Compound  Space group  Method  Result
As8Ga9N  P1  r²SCAN+rVV10  crystal density 5.47 g cm⁻³; energy relative to the most stable decomposition products 84 meV/atom; crystal binding energy relative to isolated atoms 3.53 eV per atom
Zn5Ga  P-6m2  DFT-r2SCAN  crystal density 7.31 g cm⁻³; crystal binding energy relative to isolated atoms 1.65 eV per atom; Fermi-level density of states 0.188 per eV per atom
Al2GaMoNb4  I4/mcm  DFT-r2SCAN  crystal density 7.36 g cm⁻³; crystal binding energy relative to isolated atoms 5.49 eV per atom; Fermi-level density of states 0.817 per eV per atom
Ag8Ba  I4/m  DFT-r2SCAN  crystal density 7.92 g cm⁻³; crystal binding energy relative to isolated atoms 2.80 eV per atom; Fermi-level density of states 0.335 per eV per atom